(0001)-oriented β-Si<sub>3</sub>N<sub>4</sub> with 6.0 NH<sub>2</sub> and 6.0 NH surface species per nm², band of the antisymmetric N-H stretch of weakly hydrogen-bonded NH2 bonded to Si (3 modes per cell) at the reacting site before the step N-H* + Mo(NtBu)2(NMe2)2 → N-Mo(NtBu)2(NMe2)* + HNMe2, 1.5 nm² cell by rev-vdW-DF2 → mean length of the stretching bonds 1.021 Å
W in Im-3m, ordered alloy with Te on 1 of 16 W sites, neutral W15Te cell of symmetry Pm-3m, in tension along [100], other stresses relaxed by r2SCAN meta-GGA → true tensile stress (at 1% tensile strain) 3.16 GPa, true tensile stress (at 2.5% tensile strain) 7.42 GPa, true tensile stress (at 5% tensile strain) 13.4 GPa, true tensile stress (at 7.5% tensile strain) 18.5 GPa, true tensile stress (at 10% tensile strain) 22.2 GPa, true tensile stress (at 12.5% tensile strain) 24.2 GPa
C monomer on Mo(211) by transition-state theory on r2SCAN+rVV10 (remark: this method missed its lab check on barriers; the slab's magnetism may be an artefact) → rate per path of hopping in the easiest direction (25 °C) 4.2e-05 s⁻¹, rate per path of hopping in the easiest direction (100 °C) 0.13 s⁻¹, rate per path of hopping in the easiest direction (250 °C) 1100 s⁻¹, rate per path of hopping in the easiest direction (400 °C) 180000 s⁻¹
monoclinic HfO2 in P21/c, Lu on Hf's site next to Ta on Hf's site, charge 0, atom: Lu with 7 O at 2.14 to 2.31 Å, part of the defect by PBEsol ΔSCF on r2SCAN geometries (remark: such values missed their lab check, which had only other elements) → core-level Lu 4d binding-energy shift (relative to Lu on Hf's site at charge -1) 0.28 eV
antiparallel bilayer of CdI<sub>2</sub>-type ZnBr<sub>2</sub> on ZrS<sub>2</sub> with AbC BaC stacking, sites lettered from the bottom, anions in capitals, strained to a common lattice by DFT-LDA (remark: not checked against measurements) → valence band maximum relative to the vacuum above -6.446 eV, conduction band minimum relative to the vacuum above -5.452 eV
low-density non-crystalline InGaZnO<sub>4</sub> (mass density 5.53 g/cm³), O atom (bonded to 3 In and 1 Zn; 3.21 Å from the defect) at an O vacancy with one H 3.2 Å away (charge -1; as H on metal; the missing O was bonded to 3 In and 1 Ga; the metals nearest to the vacant site are Zn at 1.4 Å, In at 1.8 Å, In at 2.3 Å, Ga at 3.0 Å and Ga at 3.5 Å) by LAK on r2SCAN geometries (remark: such values missed their lab check; a learned potential made the glass; metals trap two of the electrons, and in HSE06 such forms are almost never as stable as charge +1; includes a lasting rearrangement of the glass) → quadrupole coupling C_Q of ¹⁷O -1.64 MHz
rearranged OH-terminated amorphous Ta<sub>2</sub>O<sub>5</sub> after adsorption of 1.6 HCl/nm², 1.27 nm² cell by HSE06//r2SCAN+rVV10 (remark: one patch of a glass that a learned potential made; the starting surface has a lower form) → highest occupied level of the slab's upper half (relative to vacuum) -8.27 eV, lowest unoccupied level of the slab's upper half (relative to vacuum) -3.54 eV
monoclinic-phase (001) HfO<sub>2</sub> on top of a-SiO<sub>2</sub>, O atom (bonded to 1 Si at 1.60 Å and 1 Hf at 1.97 Å with an angle of 136°; 2.5 Å from the defect's centre; 0.8 Å into the amorphous SiO2 from the interface) at interstitial H (charge -1; 1.5 Å into the amorphous SiO2 from the interface) in a stack by HSE06 ΔSCF (remark: atoms' shifts narrowly missed their lab check; one small model of the interface; atoms move off their sites) → core-level O 1s binding-energy shift (relative to the same atom without the defect) -0.44 eV
HfZrO4 in Pc, Ga on Hf's site next to Ti on Hf's site, an ordered alloy, in its lowest form at each charge by HSE06 hybrid DFT (remark: the pair may not be bound; the supercell may bias an open shell's anisotropy; not checked against measurements) → slope of the formation energy with tensile biaxial strain in the (001) plane (charge -2, Fermi level at the valence band top) -3 meV/%, slope of the formation energy with tensile strain under uniaxial stress along [100] (charge -2, Fermi level at the valence band top) 9 meV/%
single Ar atom on free-standing monolayer 1H-WSe<sub>2</sub> with two Se vacancies, one per face, as close together as possible, at the transition state for passing through by r2SCAN+rVV10 (remark: bonds of the sheet break open; new bonds form within the sheet) → deformation energy of the sheet 3.91 eV, net spin moment 0.00 μB, size of the largest atomic moment that opposes the main one (in its PAW sphere) 0.45 μB, size of the largest atomic moment (in its PAW sphere) 0.45 μB
free-standing (001) slab of polar orthorhombic (Pca21) Hf<sub>0.5</sub>Zr<sub>0.5</sub>O<sub>2</sub> with 6 cation layers, polar axis c, Hf and Zr in alternate planes, 1×2 cell, with 2 × (OH⁻ added on the positive face and H⁺ added on the negative face), doped with 1 Y for Hf and 1 interstitial H per 53 Å² cell, dopants in the outermost cation layer at the polarization's negative face by r2SCAN+rVV10 (remark: this method missed its lab check) → segregation energy from the film's middle (negative if favorable) -1.645 eV per Y
ligand exchange [Si(C<sub>3</sub>H<sub>2</sub>O<sub>4</sub>)(OH)<sub>4</sub>]²⁻ + C<sub>3</sub>H<sub>4</sub>O<sub>4</sub> → [Si(C<sub>3</sub>H<sub>2</sub>O<sub>4</sub>)<sub>2</sub>(OH)<sub>2</sub>]²⁻ + 2 H<sub>2</sub>O in water, ligand, in any protonation state: malonate by ωB97M-V/SMD//B3LYP-D4 with no outer waters (remark: not checked against measurements, and ωB97M-V/SMD's mean absolute error on binding constants is 9.3 log units) → log10 of the equilibrium constant at 25 °C 6.6, standard Gibbs energy of reaction at 25 °C -37.8 kJ/mol
Ge, Si<sub>Ge</sub>-Si<sub>Ge</sub> associate, at the measured lattice, charge 0, D3d symmetry by r2SCAN meta-GGA → bond length Si-Si (at the defect, 64-site cell, one k-point) 2.372 Å, net spin moment 0 μB
Si dangling bond (backed by two Si and one Ge) with added O near the interface of SiO2 on Si0.5Ge0.5(001) strained to Si, 0.8 Å into the Si0.5Ge0.5 from interface 2 by r2SCAN meta-GGA (remark: one site in one model; the site was built around H, so may be tight; a lower structure may be missing; the passivant also bonds to other atoms; not checked against measurements) → passivation reaction energy (negative if exothermic) exchanging atoms with O2 molecules (Fermi level at mid-gap of Si0.5Ge0.5) -3.53 eV, passivation reaction energy (negative if exothermic) from H2O, releasing H2 (Fermi level at mid-gap of Si0.5Ge0.5) -1.04 eV
substitution of NO<sub>2</sub>⁻ for H<sub>2</sub>O in aqueous [Ce(H<sub>2</sub>O)<sub>8</sub>]³⁺ to form [Ce(NO<sub>2</sub>)(H<sub>2</sub>O)<sub>7</sub>]²⁺, ligand, in any protonation state: nitrite by PBE0-D3(BJ)/SMD//B3LYP-D4 with no outer waters (remark: the same calculation in ωB97M-V/SMD missed its lab check; the method's mean absolute error on like measurements is 10.0 log units) → log10 of the binding constant at 25 °C 5.1
α-TeO<sub>2</sub> in P4<sub>1</sub>2<sub>1</sub>2, Ag<sub>i</sub> center by r2SCAN meta-GGA (remark: the spin is unsure; a lower state may be missing) → unpaired electrons (charge +3) 0.0, unpaired electrons (charge +2) 1, unpaired electrons (charge +1) 0.0, unpaired electrons (charge -1) 0.0, local moment on the Ag atom (charge +2, in its PAW sphere) 0.35 μB
indium zinc oxide (amorphous, 1 In per 5 Zn), Zn atom (bonded to 4 O; 3.18 Å from the defect) at an O vacancy holding one H (charge +1; as H on metal; the missing O was bonded to 2 In and 2 Zn; nearest metals Zn at 2.0 Å, Zn at 2.0 Å, In at 2.2 Å, In at 2.9 Å and Zn at 3.2 Å) by r2SCAN meta-GGA (remark: such values missed their lab check; a learned potential made the glass) → quadrupole coupling C_Q of ⁶⁷Zn 15.9 MHz, field-gradient asymmetry η 0.11
the reaction CH3C* → CH2C* + H* on Ni/Si-terminated NiSi(010) (axes b < a < c) by optB88-vdW//rev-vdW-DF2 (remark: the same calculation in rev-vdW-DF2 missed its lab check) → activation barrier from the adsorbed reactant 0.66 eV
gaseous diethyl ether (Et2O), C atom (bonded to 2 H, O and C; one of 2 alike), isolated molecule by CCSD(T) with a fixed core hole on r2SCAN+rVV10 geometries → core-level C 1s binding-energy shift (relative to C bonded to 4 H in gaseous CH4) 1.17 eV
interstitial H near the interface of HfO2 on GaN(0001), 1.2 Å into the GaN from interface 1, the Ga face, (0001), of GaN against HfO2, bonded to 1 N at charge +1, bonded to 1 Ga + 1 Hf at charge -1 by HISS (remark: one site in one model; a metastable level in HSE06; includes a wider rearrangement of the stack; the H stays a proton, with its electrons on the stack's own atoms; the same calculation in HSE06 missed its lab check) → transition level above valence band of GaN (+1/0) 3.12 eV
sapphire (Al<sub>2</sub>O<sub>3</sub>), F<sub>O</sub>-Ca<sub>Al</sub> associate, charge +1, spin 1/2, about C1 symmetry, nucleus: Al with 6 O at 1.80 to 2.03 Å, 2.0 Å from the atom with the most spin by DD-PBE0 on HSE06 geometries (remark: the isotropic part lacks core polarization) → isotropic ²⁷Al hyperfine coupling a -15.7 MHz, axial ²⁷Al hyperfine coupling b (A∥ = a + 2b) -0.54 MHz
reaction in which HF, acting with H<sub>3</sub>PO<sub>4</sub>, splits the Si–O bond of Si(CH<sub>3</sub>)<sub>2</sub>(OH)–OSiH<sub>3</sub> (a cluster model of a low-dielectric-constant organosilicate) in water, 3 further explicit waters, etchant at 1 mol/L, its parts already together, associative path by r2SCAN-D4/SMD//B3LYP-D4 (remark: this method missed its lab check) → Gibbs energy barrier at 25 °C (largest rise from the reactants or any minimum reached first) 62.8 kJ/mol, log10 of the Eyring rate per bond in s⁻¹ (25 °C, 1 mol/L of preassociated etchant) 1.8
gas-phase protolysis Mo((CH3)3CN)2(N(CH3)2)2 + H2O2 → Mo((CH3)3CN)2(N(CH3)2)(OOH) + HN(CH3)2 by PW6B95-D3(BJ)//ωB97X-D3(BJ) (remark: the same calculation in ωB97M-V missed its lab check on transition metals' reaction enthalpies) → reaction enthalpy at 298 K -36.3 kJ/mol
α-In<sub>2</sub>Se<sub>3</sub>-prototype monolayer AlGaSSe<sub>2</sub> (top to bottom Se-Ga-S-Al-Se), relaxed from a polar start, fourfold metal below and sixfold above by r2SCAN+rVV10 (remark: the polar form has no barrier to reversal; another form is lower than the polar one) → lattice constant 3.729 Å
α-cristobalite SiO2(101) with 4.9 single silanols per nm², band of the Si-O stretch of OH bonded to Hf and Si (one mode per cell) at the reacting site before the step O-HfBr3* + NH3 → O-HfBr2(NH2)* + HBr (earlier: HfBr4 binds at O-H and loses Br as HBr), 1.6 nm² cell by HSE06-D3(BJ) → mean length of the stretching bonds 1.674 Å
Al3 Ni2 in P-3m1, vacancy-assisted Mo migration, on Ni's site, paired with a vacancy of Ni by r2SCAN meta-GGA → Bader charge of Mo (at the transition state) -2.63 e, magnetic moment of Mo (at the transition state) 0 μB, relaxation volume (at the transition state) 11.7 Å³, shortest Mo-Al distance (at the transition state) 2.50 Å, shortest Mo-Ni distance (at the transition state) 2.80 Å
H monomer on Nb(100) by transition-state theory on RPBE with r2SCAN+rVV10's prefactor (remark: the same calculation in r2SCAN+rVV10 missed its lab check on barriers) → rate per path of hopping in the easiest direction (25 °C) 7.7e+08 s⁻¹, rate per path of hopping in the easiest direction (100 °C) 5.4e+09 s⁻¹, rate per path of hopping in the easiest direction (250 °C) 5.3e+10 s⁻¹, rate per path of hopping in the easiest direction (400 °C) 1.9e+11 s⁻¹
solution-phase oxidation of the Si-Si linkage of SiH<sub>3</sub>-SiH<sub>3</sub> (a molecular cluster representing silicon) by H<sub>2</sub>O<sub>2</sub> in water, 1 further explicit water, etchant at 1 mol/L, one-step oxidation by r2SCAN-D4/SMD//B3LYP-D4 (remark: this method missed its lab check; the change with temperature is unreliable) → log10 of the Eyring rate per bond in s⁻¹ (80 °C, 1 mol/L of etchant) -5.2
4H-SiC, Mg<sub>Si</sub>-B<sub>Si</sub> associate, on the quasi-cubic site of Si and the quasi-cubic site of Si, net spin 3 μB at charge 0 and 2 μB at charge -1, in a metastable form at charge -1 by HSE06 hybrid DFT (remark: the spin is unsure; such energies were too low in their lab check) → vertical emission energy if radiative (electron capture at charge 0) 2.16 eV, vertical photoionization energy (electron release from charge -1) 2.75 eV, vertical emission energy if radiative (hole capture at charge -1) 0.39 eV, vertical photoionization energy (hole release from charge 0) 0.98 eV
a-InGaZnO (In:Ga:Zn = 3:2:1), O atom (of those within 4 Å) whose 1s level changes most at an O vacancy holding two H (charge 0) by r2SCAN ΔSCF (remark: not checked against measurements; a learned potential made the glass; some sites include a lasting rearrangement of the glass) → core-level O 1s binding-energy shift (relative to its element's mean in the defect-free film, mean over 8 sites) -0.09 eV, core-level O 1s binding-energy shift (relative to its element's mean in the defect-free film, lowest of 8 sites) -0.87 eV, core-level O 1s binding-energy shift (relative to its element's mean in the defect-free film, highest of 8 sites) 1.00 eV, scatter (1σ) of the core-level O 1s binding-energy shift (over 8 sites) 0.60 eV
Si(111):Br (1 Br per top Si), etch step (*Si)3SiBr + NH3(g) → (*Si)3Si(NH2) + HBr(g) (NH3 replacing Br), 1.15 nm² cell by HSE06-D3(BJ)//r2SCAN+rVV10 (remark: r2SCAN+rVV10 missed its lab check on barriers) → activation barrier (from the adsorbed state) 1.45 eV, transition-state energy (relative to the separated reactants) 1.30 eV, reverse barrier (from the adsorbed products) 1.13 eV, overall barrier (largest rise from any state to a later one, desorption included) 1.45 eV
the transition state for diffusion of O into the stepped Ir(211) surface, the most weakly bound atom of an adsorbed layer of 15.1 O atoms/nm² (11 per cell), with the others left on the surface, between its most stable site on the surface and that up to 2.15 Å deep by rev-vdW-DF2 → largest displacement of a host atom (in the cell, from all its O atoms together) 1.42 Å, strain energy of the host lattice (in the cell, from all its O atoms together) 6.16 eV